First-principles data

gas-phase dissociation GaPhCl2 → GaPhCl + Cl
functional: r2SCAN-D4//ωB97X-D3(BJ)
remark: not checked against measurements
BDE at 0 K: 4.37 eV

gas-phase dissociation B(vinyl)Cl2 → BCl2 + C2H3
functional: r2SCAN-D4//ωB97X-D3(BJ)
remark: not checked against measurements
BDE at 0 K: 4.62 eV

the gas-phase dissociation SO2Cl2 → SO2Cl + Cl
functional: B2GP-PLYP-D3(BJ)//ωB97X-D3(BJ)
remark: not checked against measurements
BDE at 0 K: 2.44 eV

gas-phase dissociation B(vinyl)Cl2 → B(vinyl)Cl + Cl
functional: B2GP-PLYP-D3(BJ)//ωB97X-D3(BJ)
remark: not checked against measurements
BDE at 0 K: 5.14 eV

the gas-phase dissociation CrOF2 → CrOF + F
functional: PBE0-D3(BJ)//ωB97X-D3(BJ)
remark: not checked against measurements
BDE at 0 K: 4.79 eV

gas-phase dissociation WCl5(PMe3) → WCl4(PMe3) + Cl
functional: r2SCAN-D4//ωB97X-D3(BJ)
remark: not checked against measurements
BDE at 0 K: 2.86 eV

the gas-phase dissociation SiBr(OMe)3 → SiBr(OMe)2 + OCH3
functional: B2GP-PLYP-D3(BJ)//ωB97X-D3(BJ)
remark: not checked against measurements
BDE at 0 K: 5.16 eV

gas-phase dissociation ZnH(OtBu) → ZnH + OtBu
functional: r2SCAN-D4//ωB97X-D3(BJ)
remark: not checked against measurements
BDE at 0 K: 3.65 eV

gas-phase dissociation BMe2(SMe) → BMe(SMe) + CH3
functional: CCSD(T)//ωB97X-D3(BJ)
remark: not checked against measurements
BDE at 0 K: 4.30 eV

gas-phase dissociation Si(CH2Ph)F3 → Si(CH2Ph)F2 + F
functional: r2SCAN-D4//ωB97X-D3(BJ)
remark: not checked against measurements
BDE at 0 K: 6.84 eV

gas-phase dissociation nBuNH2 → CH3CH2CH2CH2NH + H, parent molecule: butylamine
functional: ωB97M-V//ωB97X-D3(BJ)
remark: not checked against measurements
BDE at 0 K: 4.18 eV

gas-phase HfH2F2 fragmenting into HfH2F and atomic fluorine
functional: r2SCAN-D4//ωB97X-D3(BJ)
remark: not checked against measurements; a structure keeps a stray imaginary mode
BDE at 0 K: 7.24 eV

the gas-phase dissociation Si(SiH3)Cl → SiCl + SiH3
functional: B2GP-PLYP-D3(BJ)//ωB97X-D3(BJ)
remark: not checked against measurements
BDE at 0 K: 2.38 eV

gas-phase dissociation MoCpCl2 → MoCl2 + Cp
functional: ωB97M-V//ωB97X-D3(BJ)
remark: not checked against measurements
BDE at 0 K: 3.79 eV

gas-phase dissociation MoCpH(CO)2 → MoCpH(CO) + CO
functional: r2SCAN-D4//ωB97X-D3(BJ)
remark: not checked against measurements; a ground state's spin is unsure
BDE at 0 K: 2.36 eV

the gas-phase dissociation Rh(O2CH)3 → Rh(O2CH)2 + O2CH
functional: PBE0-D3(BJ)//ωB97X-D3(BJ)
remark: not checked against measurements
BDE at 0 K: 2.84 eV

the gas-phase dissociation C2HF3 → C2F3 + H, parent molecule: trifluoroethylene
functional: CCSD(T)//ωB97X-D3(BJ)
remark: not checked against measurements
BDE at 0 K: 5.03 eV

loss of one Co atom from Co(O2CH) to give O2CH in the gas phase
functional: ωB97M-V//ωB97X-D3(BJ)
remark: not checked against measurements
BDE at 0 K: 4.19 eV

cleavage of the Pt(CO)3–C2H4 bond in gas-phase Pt(C2H4)(CO)3
functional: ωB97M-V//ωB97X-D3(BJ)
remark: not checked against measurements
BDE at 0 K: 0.34 eV

gas-phase dissociation GeMeEt → GeEt + CH3
functional: B2GP-PLYP-D3(BJ)//ωB97X-D3(BJ)
remark: not checked against measurements
BDE at 0 K: 2.69 eV

the gas-phase dissociation Ni(NH3) → Ni + NH3
functional: r2SCAN-D4//ωB97X-D3(BJ)
remark: not checked against measurements; a ground state's spin is unsure; an electronic state is unsure
BDE at 0 K: 0.69 eV

gas-phase dissociation HfCl2(NEtMe) → HfCl2 + NEtMe
functional: ωB97M-V//ωB97X-D3(BJ)
remark: not checked against measurements
BDE at 0 K: 3.91 eV

the gas-phase dissociation GeCl3(dmae) → GeCl2(dmae) + Cl, dmae: 2-dimethylaminoethoxo
functional: r2SCAN-D4//ωB97X-D3(BJ)
remark: not checked against measurements
BDE at 0 K: 3.45 eV

loss of one V atom from V(SH) to give SH in the gas phase
functional: PBE0-D3(BJ)//ωB97X-D3(BJ)
remark: not checked against measurements; a ground state's spin is unsure
BDE at 0 K: 3.62 eV